r2SCAN on r2SCAN+rVV10 geometries predicts that a surface W atom (bonded to 10 W, and to Al of the adsorbate; level with the adsorbate-free surface's top heavy atom; one of 3 alike) beside reacted AlEt3 (split into C2H5Al (on W) and 2 × C2H5 (on W)) on bare W(110) surface (surface coverage 0.88 nm⁻²) (remark: other products may be lower) has a ground-state q_Bader(W) of -0.39 e, an atoms-in-molecules (AIM) charge on W with the core vacancy present and its charge counted of -1.00 e and a spread of the W 4f7/2 initial-state shifts across like atoms (highest minus lowest) of 0.26 eV.
DFT-HSE06 predicts that C11b tungsten silicide (r2SCAN-relaxed structure) has an a-axis ρ₀λ figure of merit in the constant-mean-free-path approximation of 58.7 ×10⁻¹⁶ Ω m², a (ρ₀λ)_c, constant mean free path of 51.9 ×10⁻¹⁶ Ω m² and a ρ·λ (constant-MFP model, with ρ taken as 3/Tr σ) of 56.3 ×10⁻¹⁶ Ω m².